Calculated properties

Calculations on Rh<sub>3</sub>Ga (Imm2) with DFT (r2SCAN) yield an ε<sub>1</sub> at 633 nm of -9.0 and an ε<sub>2</sub> at 633 nm of 29.
With DFT (r2SCAN), we obtain for SrZn<sub>2</sub>Si<sub>2</sub> (P4/nmm) a reflectance at a wavelength of 450 nm of 55 %, a reflectance at a wavelength of 550 nm of 48 %, a reflectance at a wavelength of 633 nm of 43 % and a reflectance at a wavelength of 650 nm of 42 %.
Calculations on PtAg$_2$Cl$_6$ (R$\bar{3}$, no. 148) with r2SCAN+rVV10 yield a minimum Pt–Cl interatomic distance of 2.33 Å and a minimum Ag–Cl interatomic distance of 2.59 Å.
Calculations on C<sub>18</sub>H<sub>6</sub>Mn<sub>3</sub>O<sub>12</sub> (P2<sub>1</sub>/c) with r2SCAN+rVV10 yield a m<sub>e</sub>* at 2° from the (100) plane normal of 4.4 m0, a conduction-band effective mass at 2° from the c axis of 7.9 m0 and an electron effective mass along b of 29 m0.
Calculations on Ta<sub>3</sub>TeI<sub>7</sub> (P6<sub>3</sub>mc) with r2SCAN+rVV10 yield a 5p orbital population per I atom (occupied states) of 5.1 and a centre of gravity of the occupied I 5p states with respect to the top of the valence band of -3.18 eV.
With hybrid DFT (HSE06), we obtain for K<sub>2</sub>Tl<sub>2</sub>CrCl<sub>6</sub> (C2/m) a theoretical minimum direct energy gap of 3.16 eV and a theoretical band gap with SOC of 3.10 eV.
With DFT (r2SCAN), we obtain for Zr<sub>3</sub>Zn<sub>2</sub> (P4<sub>2</sub>/mnm) a mean atomic volume of 19.6 Å³/atom.
With r2SCAN+rVV10, we obtain for Ca<sub>3</sub>Se<sub>2</sub>S (P-3m1) a minimum Ca–S interatomic distance of 2.87 Å and a minimum Ca–Se interatomic distance of 2.94 Å.
Calculations on PtAg<sub>6</sub>Au<sub>8</sub> (R-3) with DFT (r2SCAN) yield an unscreened plasma frequency of 5.36 eV, a v<sub>F</sub>,rms of 8.55 ×10⁵ m/s, a figure of merit ρ<sub>0λ</sub> of 15.8 ×10⁻¹⁶ Ω m², a lowest free-carrier plasma energy of 5.06 eV, a maximum plasma frequency of 5.50 eV and a ρλ along the most favorable axis of 15.4 ×10⁻¹⁶ Ω m².
With DFT (r2SCAN), we obtain for ScZr3In (Cmcm) a formation energy from the elements of -0.15 eV per atom.
Calculations on LaScCu2Sn2 (P-3m1) with DFT (r2SCAN) yield a V<sub>zz</sub>(La) of -3.72 ×10²¹ V/m², a η<sub>Q</sub>(La) of 0.00, a magnitude of C<sub>Q</sub>(La) of 18.5 MHz, a highest NQR transition frequency for La of 3.97 MHz, a V<sub>zz</sub>(Sc) of -0.11 ×10²¹ V/m² and a η<sub>Q</sub>(Sc) of 0.00.
Calculations on LaZn<sub>3</sub>Ge (Cmcm) with DFT (r2SCAN) (remark: metallic, and in good metals electrons carry most of the heat) yield an electronic thermal conductivity from the Wiedemann–Franz law at 300 K of 35 W m⁻¹ K⁻¹, a B/G ratio of 1.69, a longitudinal speed of sound of 4.57 km/s, a S-wave velocity V<sub>S</sub> of 2.63 km/s, an average sound speed v<sub>avg</sub> of 2.92 km/s, a characteristic Debye temperature Θ of 325 K and a theoretical minimum κ<sub>L</sub> of 0.76 W m⁻¹ K⁻¹.
Calculations on GaBF<sub>4</sub> (I-42m) with hybrid DFT (HSE06) yield a theoretical minimum direct energy gap of 6.23 eV and a theoretical band gap with SOC of 6.04 eV.
With DFT (r2SCAN), we obtain for Li<sub>2</sub>PbGeSe<sub>4</sub> (I-42m) a formation energy from the elements of -0.85 eV per atom.
With DFT (r2SCAN), we obtain for BaCuZn<sub>2</sub> (R-3m) an unscreened plasma frequency of 5.13 eV, a v<sub>F</sub>,rms of 6.11 ×10⁵ m/s, a figure of merit ρ<sub>0λ</sub> of 13.3 ×10⁻¹⁶ Ω m², a lowest free-carrier plasma energy of 2.95 eV, a maximum plasma frequency of 5.93 eV and a ρλ along the most favorable axis of 10.7 ×10⁻¹⁶ Ω m².
With DFT (r2SCAN), we obtain for LiMgPdF<sub>6</sub> (P4<sub>2</sub>nm) an opposite-spin valence band edge below the VBM of 1.12 eV and an absolute difference between majority- and minority-spin CBM energies of 0.56 eV.
With DFT (r2SCAN), we obtain for Sc5Mg2Cu2Ag (P4/mbm) a D(E<sub>F</sub>) of 0.92 per eV per atom.
With DFT (r2SCAN), we obtain for Yb<sub>2</sub>Sn (P6<sub>3</sub>/mmc) an ε<sub>1</sub> at 633 nm of 9.0 and an ε<sub>2</sub> at 633 nm of 19.
With r2SCAN+rVV10, we obtain for CsAgLaBr<sub>6</sub> (C2) a m<sub>e</sub>* of 38.00 m0.
With DFT (r2SCAN), we obtain for Mg<sub>2</sub>InOsO<sub>6</sub> (R3) a mean atomic volume of 11.0 Å³/atom.
Calculations on Ho<sub>3</sub>Ir<sub>2</sub>Ge<sub>3</sub> (Cmcm) with DFT (r2SCAN) yield a minimum Ir–Ge interatomic distance of 2.47 Å, a minimum Ho–Ir interatomic distance of 2.96 Å and a minimum Ho–Ge interatomic distance of 2.99 Å.
Calculations on ScNi<sub>2</sub>Zn (I4/mmm) with DFT (r2SCAN) yield a mean atomic volume of 13.4 Å³/atom.
Calculations on C<sub>24</sub>H<sub>8</sub>O<sub>6</sub> (P2<sub>1</sub>/c) with r2SCAN + spin-orbit coupling yield a SOC-induced valence-band spin splitting of 0.00 meV, a k-linear spin-splitting coefficient of the valence band of 0.00 eV Å, a spin-splitting energy ΔE (CB) of 0.00 meV and a SOC-induced spin-splitting parameter α (conduction band) of 0.00 eV Å.
Calculations on La<sub>2</sub>ZnRhO<sub>6</sub> (R-3) with hybrid DFT (HSE06) yield a theoretical minimum direct energy gap of 1.40 eV.